Computed values

LAK on r2SCAN geometries gives cubic SrTiO3 (Pm-3m) with La on 3.7% of the Sr sites (6.2×10²⁰ cm⁻³) (periodic array of neutral dopants, at the undoped r2SCAN lattice, no spin-orbit coupling) (remark: the same calculation in HSE06 missed its lab check; forms that distort the whole host were lower) a calculated change in the band gap on doping (between the host-like band edges) of 0.072 eV.
LAK on r2SCAN geometries gives In2O3 (Ia-3) with Te on 3.12% of the In sites (9.5×10²⁰ cm⁻³) (periodic array of neutral dopants, site beside 6 O, at the undoped r2SCAN lattice, site symmetry 3, no spin-orbit coupling) (remark: the same calculation in HSE06 missed its lab check; another form is close in energy, and other methods may prefer it) a calculated change in the band gap on doping (between the host-like band edges) of 0.433 eV.
TASK on r2SCAN geometries predicts that cubic BN (F-43m) doped with Ge on 1.56% of the B sites (1.3×10²¹ cm⁻³) (periodic array of neutral dopants, at the undoped r2SCAN lattice, no spin-orbit coupling) (remark: the same calculation in HSE06 missed its lab check) has a calculated change in the band gap on doping (between the host-like band edges) of -0.116 eV.
TASK on r2SCAN geometries predicts that GaAs (F-43m) with Tl replacing 3.12% of the Ga atoms (6.9×10²⁰ cm⁻³) (periodic array of neutral dopants, at the undoped r2SCAN lattice, no spin-orbit coupling) (remark: the same calculation in HSE06 missed its lab check) has a calculated change in the band gap on doping (between the host-like band edges) of -0.065 eV.